{"formula": "nitrogen incorporated in place of oxygen in a low-density amorphous InGaZnO4 network (mass density 5.24 g/cm³)", "case": "at an O site originally bonded to Zn at 1.99 Å, Zn at 2.00 Å, In at 2.05 Å, In at 2.16 Å, Fermi level at the conduction band minimum, against ½N2 and ½O2", "xc": "hybrid DFT (HSE06)", "remark": "a learned potential made the glass; not checked against measurements, and a related check on crystals missed; one site in one model", "E_f (q = +1) [eV]": 5.63, "E_f (q = -1) [eV]": 3.78}
{"formula": "hydrogen-terminated silicon (100) in the 2×1 reconstruction (one H at each end of every dimer)", "case": "recoil ejection of Si from the surface, kick along the outward normal to the Si atom, which has 4 Si-Si bonds to the surface and lies 2.61 Å below the highest atom, 1.18 nm² cell at 0 K", "xc": "DFT (r2SCAN)", "mean length of its Si-Si bonds to the surface (before the kick) [Å]": 2.36}
{"formula": "a stack of monoclinic HfO2(010) between TiN(001) electrodes with 7.5 more O per nm²", "case": "interface 1", "xc": "DFT (r2SCAN)", "remark": "one small model of the interface; the same calculation in HSE06 failed its lab check on electron barriers", "hole Schottky barrier height at the metal/oxide interface [eV]": 2.65}
{"formula": "monoclinic hafnium(IV) oxide", "case": "interstitial carbon atom (C_i), in its lowest form at each charge", "xc": "hybrid DFT (HSE06)", "remark": "not checked against measurements", "change in defect formation energy at -1.5% volumetric strain under hydrostatic deformation, charge state +4, Fermi level at the VBM [meV]": 26, "change in defect formation energy at +1.5% volumetric strain under hydrostatic deformation, charge state +4, Fermi level at the VBM [meV]": -116, "ΔE_form (-2% biaxial strain, (001) plane, q = +4, EF at VBM) [meV]": 20, "ΔE_form (+2% biaxial strain, (001) plane, q = +4, EF at VBM) [meV]": -307, "ΔE^f (q = +4, EF = Ev, σ ∥ [100], ε = -1%) [meV]": -159, "ΔE^f (q = +4, EF = Ev, σ ∥ [100], ε = +1%) [meV]": 131}
{"formula": "SiO2 glass", "case": "reaction Si-O + H2 → Si-H + H-O of one molecule with one Si-O bond, at one 1.63 Å bond picked as typical, with the attacked Si bonded to 4 O, and the leaving O to 2 Si at an angle of 142° to the bond, in the product", "xc": "r2SCAN+rVV10", "remark": "a learned potential made the glass", "net Bader charge of the silicon atom under attack [e]": 3.14, "partial charge (Bader) on the leaving O [e]": -1.47, "Bader charge of the molecule-derived attacking H [e]": -0.66, "transferred-H Bader charge [e]": 0.66}
{"formula": "an isolated pair of neutral Sb and Re atoms", "case": "lowest electronic state found, spin-unrestricted", "xc": "scalar-relativistic Hartree-Fock", "remark": "unlike r2SCAN's", "number of unpaired electrons (nα − nβ) at r = 1.4 Å": 2, "number of unpaired electrons (nα − nβ) at r = 1.5 Å": 6, "number of unpaired electrons (nα − nβ) at r = 1.6 Å": 6, "number of unpaired electrons (nα − nβ) at r = 1.8 Å": 2, "number of unpaired electrons (nα − nβ) at r = 2 Å": 4, "number of unpaired electrons (nα − nβ) at r = 2.2 Å": 4}
{"formula": "scandium trialuminide", "sg": "Pm-3m, no. 221", "case": "iodine trapped by the scandium vacancy, I next to 3 Sc and 9 Al, one Al atom moved from its own site to a site of Sc, including the vacancy's formation, I taken from I2 gas, removed Sc referred to the pure element", "xc": "DFT (r2SCAN)", "remark": "not checked against measurements", "heat of solution without zero-point correction [eV]": 5.59, "heat of solution with zero-point correction [eV]": 5.60}
{"formula": "amorphous multicomponent oxide with In, Ga and Zn cations in a mole ratio of 4:2:3", "case": "O atom (neighbours Zn at 2.00 Å (which has 4 O), Zn at 2.01 Å (4 O), Zn at 2.05 Å (4 O), In at 2.06 Å (4 O); 2.7 Å from the defect) at an O vacancy (charge +1; the missing O was bonded to 3 In; nearest metals In at 2.1 Å, In at 2.1 Å, In at 2.5 Å, Zn at 2.9 Å and In at 3.3 Å)", "xc": "DFT (r2SCAN)", "remark": "a learned potential made the glass; it may ionize in a larger cell; this form is never the stable one in HSE06", "integrated s spin density within the atom's PAW sphere [electrons]": 0.010, "atomic p spin population (PAW sphere) [electrons]": 0.071}
{"formula": "a free-standing (100) film of 6 cation layers cut from θ (C2/m) Al2O3", "case": "indexed on a 11.8 × 2.9 × 5.6 Å cell, 2×1 cell, with 5 H2O taken up on each face per 33 Å² cell", "xc": "r2SCAN+rVV10", "remark": "not checked against measurements; some molecules are loosely bound and turn easily; sensitive to the arrangement of H", "average cation Bader charge in cation layer 1 (counted from the surface with the higher vacuum level) [e]": 2.50, "average cation Bader charge in cation layer 2 (counted from the surface with the higher vacuum level) [e]": 2.51, "average cation Bader charge in cation layer 3 (counted from the surface with the higher vacuum level) [e]": 2.50, "average cation Bader charge in cation layer 4 (counted from the surface with the higher vacuum level) [e]": 2.50, "average cation Bader charge in cation layer 5 (counted from the surface with the higher vacuum level) [e]": 2.51, "average cation Bader charge in cation layer 6 (counted from the surface with the higher vacuum level) [e]": 2.50}
{"formula": "amorphous gallium zinc oxide with an atomic Ga:Zn ratio of 1:2", "case": "O atom (bonded to 1 Ga and 2 Zn; 3.36 Å from the defect) at an O vacancy holding one H (charge -1; as H on metal; the missing O was bonded to 4 Zn; nearest metals Zn at 1.6 Å, Zn at 1.8 Å, Zn at 1.9 Å, Zn at 2.1 Å and Zn at 2.9 Å)", "xc": "LAK on r2SCAN geometries", "remark": "such values missed their lab check; a learned potential made the glass; it may ionize in a larger cell; metals trap two of the electrons, and in HSE06 such forms are almost never as stable as charge +1", "C_Q (e²qQ/h) of ¹⁷O [MHz]": 4.23}
{"formula": "MoCl5(a) → MoCl4(a) + Cl(a) on the Mo(110) surface with a preadsorbed chlorine density of 8.0 atoms/nm²", "case": "1.12 nm² cell", "xc": "RPBE//rev-vdW-DF2", "remark": "the barrier may be too high, as the path starts above the reactants' lowest state; the layer rearranges into a higher form than its reference, and a lower one may exist; the barrier may be too low, as DFT didn't follow the whole path; any barrier to entering the layer is left out; the top lies below the separated reactants or products", "ETS relative to the gas-phase reactant [eV]": 1.30}
{"formula": "delta-Pd2Al3", "sg": "P-3m1", "case": "r2SCAN structure", "xc": "LAK", "G/A (ballistic) across (0001) [×10¹⁵ S/m²]": 0.423, "G/A (ballistic) across (10-10) [×10¹⁵ S/m²]": 0.540, "G/A (ballistic) across (11-20) [×10¹⁵ S/m²]": 0.533, "G/A (ballistic) across (10-11) [×10¹⁵ S/m²]": 0.513}
{"formula": "InAl7N8", "sg": "Cm", "case": "Ta on Al's site, an ordered alloy, on the 4b site with 4 N neighbours at a mean 1.90 Å", "xc": "DFT (r2SCAN)", "Bader charge on Ta for defect charge state q = +2 [e]": 2.55, "Bader charge on Ta for defect charge state q = +1 [e]": 2.18, "Bader charge on Ta for defect charge state q = 0 [e]": 1.79}
{"formula": "gaseous AlBr3(NCMe)", "case": "name: (acetonitrile)tribromoaluminium", "xc": "ωB97M-V//ωB97X-D3(BJ)", "remark": "not checked against measurements", "VIE [eV]": 9.71, "adiabatic IE [eV]": 9.11, "VEA [eV]": 0.04, "EA (adiabatic) [eV]": 1.32, "anion vertical electron detachment energy (VEDE) [eV]": 3.02}
{"formula": "InAs", "sg": "F-43m", "case": "interstitial H at the coherent twin boundary on (111), a rotation twin, charge +1", "xc": "DFT (r2SCAN)", "hydrogen Bader net charge at the most energetically favourable site within the fault [e]": -0.32, "nearest-neighbor distance of H at the most stable fault site [Å]": 1.534, "Bader charge of H far from the fault [e]": -0.32, "nearest-neighbor distance of H far from the fault [Å]": 1.532}
{"formula": "bare RuAl(110)", "case": "Cl atom (bonded to W; one of 3 alike) of intact adsorbed WCl6, coverage 1.00 per nm²", "xc": "r2SCAN+rVV10", "remark": "at best metastable, as a reacted form is lower", "Cl–W bond length [Å]": 2.28, "height relative to the topmost heavy atom of the surface before adsorption [Å]": 4.7}